| Formula | Space group | Theory | Remark | Result |
|---|---|---|---|---|
| BiFe2V2Sb | #115 | GGA-PBEsol | - | elastic-constant Debye temperature TD 289.9 K |
| ScTaN2O | Cmmm | GGA-PBE | - | elastic-constant Debye temperature TD 347.8 K |
| MoV2NbO6 | #146 | PET-OMat-S (machine-learned potential) | doubtful: it relaxed to a cell whose proportions differ from the given one's by over 8% | elastic-constant Debye temperature TD 536.3 K |
| In2Ga2AsSb3 | Amm2 | GGA-PBEsol | doubtful | elastic-constant Debye temperature TD 226.2 K |
| Pd4Se4Te3S | #1 | PET-OMAD-S (machine-learned potential) | - | elastic-constant Debye temperature TD 208.3 K |
| ZnLi2Si2O6 | #3 | MACE-MPA-0 (machine-learned potential) | - | elastic-constant Debye temperature TD 538.4 K |
| NbTaY6O14 | #12 | MACE-MPA-0+D3(BJ) (machine-learned potential) | - | elastic-constant Debye temperature TD 545.9 K |
| NbTaLiNaO6 | #146 | GGA-PBEsol | - | elastic-constant Debye temperature TD 381.7 K |
| Sc2TaNbO8 | P2 | SevenNet-l3i5 (machine-learned potential) | - | elastic-constant Debye temperature TD 490.1 K |
| AlInP2 | #8 | r²SCAN | - | elastic-constant Debye temperature TD 394.4 K |
| YSc3In4Al4N12 | P3m1 | SevenNet-0+D3(BJ) (machine-learned potential) | - | elastic-constant Debye temperature TD 538.2 K |
| TiLuN2 | #123 | GGA-PBEsol | - | elastic-constant Debye temperature TD 642.3 K |
| Ga4PAs2Sb | #8 | GGA-PBE | - | elastic-constant Debye temperature TD 317.8 K |
| TiHfSrBaO6 | #47 | GGA-PBEsol | - | elastic-constant Debye temperature TD 554.0 K |
| CoRuSi4 | #12 | GGA-PBEsol | - | elastic-constant Debye temperature TD 483.8 K |
| ScGaO3 | #12 | SevenNet-l3i5 (machine-learned potential) | - | elastic-constant Debye temperature TD 547.2 K |
| β-TiAl2O5 | #63 | GGA-PBEsol | - | elastic-constant Debye temperature TD 791.5 K |
| SnInAg | #156 | GGA-PBEsol | - | elastic-constant Debye temperature TD 164.8 K |
| Ga3In2As5 | #5 | PET-OMat-S (machine-learned potential) | - | elastic-constant Debye temperature TD 272.5 K |
| Al2InGa3Sb6 | Cm | GGA-PBEsol | - | elastic-constant Debye temperature TD 247.7 K |
| LaYCl6 | P-6 | GGA-PBEsol | - | elastic-constant Debye temperature TD 266.4 K |
| Ta2ScYO8 | #3 | GGA-PBEsol | - | elastic-constant Debye temperature TD 384.6 K |
| GaInCdSe4 | #82 | SevenNet-l3i5 (machine-learned potential) | - | elastic-constant Debye temperature TD 189.4 K |
| TiZr2Ba3O9 | #164 | GGA-PBE | - | elastic-constant Debye temperature TD 537.1 K |
| SnZr2SrBa2O9 | #65 | GGA-PBE | - | elastic-constant Debye temperature TD 511.2 K |
| InAl2B3N6 | #157 | GGA-PBEsol | - | elastic-constant Debye temperature TD 749.1 K; directionally averaged hole effective mass (harmonic mean) 0.861 mₑ |
| InGaN2 | P-4m2 | SevenNet-l3i5+D3(BJ) (machine-learned potential) | - | elastic-constant Debye temperature TD 443.1 K |
| SrSnPb2 | P4/mmm | MACE-MPA-0 (machine-learned potential) | - | elastic-constant Debye temperature TD 152.6 K |
| TiSnSrBaO6 | #25 | rigid-ion Morse (force field) | doubtful | elastic-constant Debye temperature TD 538.2 K |
| Hf3Ta2WN6 | P-6 | SevenNet-0 (machine-learned potential) | - | elastic-constant Debye temperature TD 314.0 K |
| GaInS3 | #155 | GGA-PBEsol | - | elastic-constant Debye temperature TD 300.0 K |
| HfTiMo2O8 | P2 | MACE-MPA-0 (machine-learned potential) | - | elastic-constant Debye temperature TD 343.1 K |